Computed values

When gaseous SiH3(hmds) (name: (bis(trimethylsilyl)amino)silane) is calculated with G0W0@ωB97X-D3(BJ)//ωB97X-D3(BJ), the binding energy of the occupied level numbered 1 from the HOMO, degenerate sets counted once is 9.2 eV, the binding energy of the occupied level numbered 2 from the HOMO, degenerate sets counted once is 10.8 eV, the binding energy of the occupied level numbered 3 from the HOMO, degenerate sets counted once is 11.5 eV, the binding energy of the occupied level numbered 4 from the HOMO, degenerate sets counted once is 11.6 eV, the binding energy of the occupied level numbered 5 from the HOMO, degenerate sets counted once is 12.4 eV and the binding energy of the occupied level numbered 6 from the HOMO, degenerate sets counted once is 12.6 eV. When gaseous Sn(NCO)4 (name: tetrakis(isocyanato)tin) is calculated with G0W0@ωB97X-D3(BJ)//ωB97X-D3(BJ), the binding energy of the occupied level numbered 1 from the HOMO, degenerate sets counted once is 11.9 eV. We ran G0W0@ωB97X-D3(BJ)//ωB97X-D3(BJ) on gaseous SnOF (name: fluorooxotin) (remark: not checked against measurements) and found that its binding energy of the occupied level numbered 1 from the HOMO, degenerate sets counted once is 10.7 eV, its binding energy of the occupied level numbered 2 from the HOMO, degenerate sets counted once is 11.0 eV, its binding energy of the occupied level numbered 3 from the HOMO, degenerate sets counted once is 11.5 eV, its binding energy of the occupied level numbered 4 from the HOMO, degenerate sets counted once is 12.4 eV, its binding energy of the occupied level numbered 5 from the HOMO, degenerate sets counted once is 13.4 eV and its binding energy of the occupied level numbered 6 from the HOMO, degenerate sets counted once is 13.4 eV. When gaseous PMe2Ph (name: dimethyl(phenyl)phosphine) is calculated with G0W0@ωB97X-D3(BJ)//ωB97X-D3(BJ), the binding energy of the occupied level numbered 1 from the HOMO, degenerate sets counted once is 8.3 eV, the binding energy of the occupied level numbered 2 from the HOMO, degenerate sets counted once is 9.2 eV, the binding energy of the occupied level numbered 3 from the HOMO, degenerate sets counted once is 9.6 eV, the binding energy of the occupied level numbered 4 from the HOMO, degenerate sets counted once is 11.3 eV, the binding energy of the occupied level numbered 5 from the HOMO, degenerate sets counted once is 11.7 eV and the binding energy of the occupied level numbered 6 from the HOMO, degenerate sets counted once is 12.3 eV. We ran G0W0@ωB97X-D3(BJ)//ωB97X-D3(BJ) on gaseous TaEtCl (name: chloro(ethyl)tantalum) (remark: not checked against measurements; a ground state's spin is unsure) and found that its binding energy of the occupied level numbered 1 from the HOMO, degenerate sets counted once is 7.0 eV, its binding energy of the occupied level numbered 2 from the HOMO, degenerate sets counted once is 7.4 eV, its binding energy of the occupied level numbered 3 from the HOMO, degenerate sets counted once is 7.7 eV, its binding energy of the occupied level numbered 4 from the HOMO, degenerate sets counted once is 10.2 eV, its binding energy of the occupied level numbered 5 from the HOMO, degenerate sets counted once is 11.9 eV and its binding energy of the occupied level numbered 6 from the HOMO, degenerate sets counted once is 12.7 eV. We ran G0W0@ωB97X-D3(BJ)//ωB97X-D3(BJ) on gaseous SiH3(iBu) (name: isobutylsilane) and found that its binding energy of the occupied level numbered 1 from the HOMO, degenerate sets counted once is 10.9 eV, its binding energy of the occupied level numbered 2 from the HOMO, degenerate sets counted once is 11.8 eV, its binding energy of the occupied level numbered 3 from the HOMO, degenerate sets counted once is 12.2 eV, its binding energy of the occupied level numbered 4 from the HOMO, degenerate sets counted once is 12.5 eV, its binding energy of the occupied level numbered 5 from the HOMO, degenerate sets counted once is 12.8 eV and its binding energy of the occupied level numbered 6 from the HOMO, degenerate sets counted once is 13.8 eV. When gaseous NiPr2 (name: diisopropylaminyl radical) is calculated with G0W0@ωB97X-D3(BJ)//ωB97X-D3(BJ) (remark: not checked against measurements), the binding energy of the occupied level numbered 1 from the HOMO, degenerate sets counted once is 9.2 eV, the binding energy of the occupied level numbered 2 from the HOMO, degenerate sets counted once is 9.5 eV, the binding energy of the occupied level numbered 3 from the HOMO, degenerate sets counted once is 10.1 eV, the binding energy of the occupied level numbered 4 from the HOMO, degenerate sets counted once is 11.7 eV, the binding energy of the occupied level numbered 5 from the HOMO, degenerate sets counted once is 12.3 eV and the binding energy of the occupied level numbered 6 from the HOMO, degenerate sets counted once is 12.6 eV. When gaseous SeH(hmds) (name: (bis(trimethylsilyl)amido)hydridoselenium) is calculated with G0W0@ωB97X-D3(BJ)//ωB97X-D3(BJ), the binding energy of the occupied level numbered 1 from the HOMO, degenerate sets counted once is 8.7 eV, the binding energy of the occupied level numbered 2 from the HOMO, degenerate sets counted once is 9.1 eV, the binding energy of the occupied level numbered 3 from the HOMO, degenerate sets counted once is 10.8 eV, the binding energy of the occupied level numbered 4 from the HOMO, degenerate sets counted once is 11.3 eV, the binding energy of the occupied level numbered 5 from the HOMO, degenerate sets counted once is 12.2 eV and the binding energy of the occupied level numbered 6 from the HOMO, degenerate sets counted once is 12.4 eV.